Na₂Cu(SO₄)₂ (No. 2)
functional: r2SCAN+U+rVV10
mean atomic volume: 12.7 A^3/atom

HgGaS₂Cl (No. 82)
functional: r2SCAN+rVV10
calculated density: 4.99 g/cm3
formation energy with respect to competing phases: 43 meV/atom
cohesive energy per atom: 2.94 eV atom⁻¹

CdBe₄Te₅ (No. 160)
functional: r2SCAN+rVV10
heat of formation: -0.42 eV atom⁻¹

(20-21)-oriented Ni₉RuCu₂ surface (No. 164)
functional: r2SCAN
WF: 4.94 eV